Computed values

MACE-MPA-0 (machine-learned potential) gives MnAlF5 (#71) a lowest optical phonon at the zone centre (negative if imaginary) of 64.79 cm⁻¹.

r2SCAN predicts that Ti4ZnInN2 (P-6m2) has a lowest optical phonon at the zone centre (negative if imaginary) of 78.58 cm⁻¹.

PET-MAD-S 1.6 (machine-learned potential) predicts that KLa2F7 (Cmmm) has a lowest optical phonon at the zone centre (negative if imaginary) of -70.78 cm⁻¹.

PET-OMat-S (machine-learned potential) gives BaPdZn2Si (#107) a lowest optical phonon at the zone centre (negative if imaginary) of 82.95 cm⁻¹.

PBEsol gives GaAl2B2P5 (#160) (at the lattice parameters of GaAl2B2As5) a lowest optical phonon at the zone centre (negative if imaginary) of 74.40 cm⁻¹.

PET-OMat-S (machine-learned potential) gives PtAuBi3 (#11) (at the lattice parameters of NiAuBi3) a lowest optical phonon at the zone centre (negative if imaginary) of 30.43 cm⁻¹.

HSE06 predicts that In3AsS3 (#8) (ε_[001] = +3%, uniaxial) has a lowest optical phonon at the zone centre (negative if imaginary) of 38.09 cm⁻¹.

PBEsol predicts that InGa5P5Sb (#156) has a lowest optical phonon at the zone centre (negative if imaginary) of 34.63 cm⁻¹.